First-principles data

ZnGeSbP in P2221; r2SCAN+rVV10; heavier-carrier mean m*: 0.35 mₑ
Ba3Pb5S8 in Pmm2; r2SCAN+rVV10; heavier-carrier mean m*: 0.54 mₑ
cubic Ag$_{2}$O; r2SCAN; heavier-carrier mean m*: 1.13 mₑ
ZrSn(BO$_{3}$)$_{2}$ in R$\bar{3}$, #148; r2SCAN; heavier-carrier mean m*: 1.70 mₑ; ratio of the larger to the smaller of the average electron and hole effective masses: 1.16
Cs$_{2}$HfCl$_{6}$ in Fm$\bar{3}$m, #225; r2SCAN+rVV10; heavier-carrier mean m*: 2.45 mₑ; ratio of the larger to the smaller of the average electron and hole effective masses: 1.08
Ba$_{3}$(BO$_{3}$)$_{2}$ in R$\bar{3}$c, #167; r2SCAN+rVV10; heavier-carrier mean m*: 13.96 mₑ; ratio of the larger to the smaller of the average electron and hole effective masses: 15.62
HfOS in P2$_{1}$3, #198; r2SCAN+rVV10; heavier-carrier mean m*: 1.26 mₑ
YNiSb in F$\bar{4}$3m, #216; r2SCAN+rVV10; heavier-carrier mean m*: 0.68 mₑ
NaCaI3 in R3c; r2SCAN+rVV10; heavier-carrier mean m*: 1.87 mₑ; ratio of the larger to the smaller of the average electron and hole effective masses: 2.11
ordered Ge$_{0.5}$Si$_{2.5}$P$_{2}$ in Imm2, #44; r2SCAN; heavier-carrier mean m*: 0.33 mₑ
ordered In$_{0.25}$Ga$_{0.75}$As$_{0.25}$P$_{0.75}$ in Cm, #8; r2SCAN+rVV10; heavier-carrier mean m*: 0.31 mₑ
Li8As2Te in Immm; r2SCAN; heavier-carrier mean m*: 0.59 mₑ
InGa$_{2}$Se$_{3}$ in Cm, #8; r2SCAN; heavier-carrier mean m*: 0.49 mₑ
MgZn$_{2}$N$_{2}$ in P$\bar{3}$m1, #164; r2SCAN; heavier-carrier mean m*: 1.10 mₑ
SrPbS$_{2}$ in R$\bar{3}$m, #166; r2SCAN; heavier-carrier mean m*: 0.46 mₑ
double perovskite Cs$_{2}$NaScCl$_{6}$; r2SCAN+rVV10; heavier-carrier mean m*: 4.09 mₑ; ratio of the larger to the smaller of the average electron and hole effective masses: 1.75